DFT results

At the r2SCAN+rVV10 level, a slab model of the tetragonal Hf0.5Zr0.5O2 (112) surface (P42/nmc, free-standing, 7 cation layers) (indexed on a 3.6 × 3.6 × 5.2 Å cell, Hf and Zr in alternate planes, bare) (remark: not checked against measurements; it may have no barrier to the lower form; only metastable) shows a surface stress fxx (x along the 5.06 Å cell edge, tensile > 0) of -3.37 N/m, a surface stress σs perpendicular to the 5.06 Å cell vector (negative if compressive) of 3.68 N/m and a shear surface stress abs(f12) (axis 1 along the 5.06 Å lattice vector) of 0.01 N/m.